HSE06 ΔSCF on r2SCAN geometries predicts that As on Ga's site next to C on As's site in zinc-blende GaAs [F-43m] (charge -1, atom: As with 1 C at 2.05 Å and 3 As at 2.64 to 2.72 Å, part of the defect) (remark: such values missed their lab check; one k-point can split like atoms by about 0.3 eV) has a ΔEB(As 3d) relative to the perfect crystal of 0.61 eV. HSE06 ΔSCF gives an As atom (bonded to 1 Si at 2.52 Å, 1 Ga at 2.59 Å and 2 In at 2.63 to 2.67 Å; bonded to the added Si; 1.9 Å into the In0.5Ga0.5As from the interface) at a Ga dangling bond (backed by two As and one O) with Si in place of the Ga (charge +1; spin moment 1 μB; 0.5 Å into the In0.5Ga0.5As from the interface) in a stack of Al2O3 on cation-terminated In0.5Ga0.5As(001) (remark: atoms' shifts narrowly missed their lab check; one small model of the interface; the alloy is an ordered stand-in; the mean of any spin-split line; the defect has rebonded away from its first site) an As 3d core-level shift relative to the same atom in the defect-free structure of 0.51 eV.